DFT results

Calculations on a (210)-oriented cubic Ti3Ta3Ru8Sn2 surface [Pm-3m, cubic] with r2SCAN+rVV10 yield a surface energy σ of 2.49 J m-2.